Computed values

compound & space group & functional & result \\
\hline
Zr₆ZnO & P-1 & DFT (r2SCAN) & elastic tensor component C44 58.9 GPa; elastic tensor component C55 38.6 GPa; elastic tensor component C66 46.9 GPa; elastic tensor component C14 -8.6 GPa; elastic tensor component C15 -7.9 GPa; elastic tensor component C16 9.3 GPa \\
Ba₃PtO₄ & I4/mmm & DFT (r2SCAN) & elastic tensor component C11 209 GPa; elastic tensor component C12 120 GPa; elastic tensor component C13 31.7 GPa; elastic tensor component C33 116 GPa; elastic tensor component C44 10.8 GPa; elastic tensor component C66 87.2 GPa \\
Mg₂AlTaN₄ & Pmn2₁ & DFT (r2SCAN) & elastic tensor component C44 85.3 GPa; elastic tensor component C55 84.3 GPa; elastic tensor component C66 61.0 GPa \\
SrNiCuIn & R3m & DFT (r2SCAN) & elastic tensor component C11 134 GPa; elastic tensor component C12 68.9 GPa; elastic tensor component C13 18.5 GPa; elastic tensor component C33 78.6 GPa; elastic tensor component C44 13.7 GPa; elastic tensor component C14 -2.0 GPa \\
Zr₅Sn₃B & P6₃/mcm & DFT (r2SCAN) & elastic tensor component C11 231 GPa; elastic tensor component C12 72.8 GPa; elastic tensor component C13 54.8 GPa; elastic tensor component C33 220 GPa; elastic tensor component C44 82.0 GPa \\
Y₂Ni₂In₃ & C2/m & DFT (r2SCAN) & elastic tensor component C11 117 GPa; elastic tensor component C12 72.7 GPa; elastic tensor component C13 66.3 GPa; elastic tensor component C22 122 GPa; elastic tensor component C23 77.3 GPa; elastic tensor component C33 128 GPa \\
Cs2Tl2PtO6 & C2/m & DFT (r2SCAN) & elastic tensor component C46 4.4 GPa \\
Rb₆Sn₅I₆F₁₀ & C2/m & r2SCAN+rVV10 & elastic tensor component C11 26.5 GPa; elastic tensor component C12 17.0 GPa; elastic tensor component C13 14.8 GPa; elastic tensor component C22 37.5 GPa; elastic tensor component C23 9.9 GPa; elastic tensor component C33 28.5 GPa \\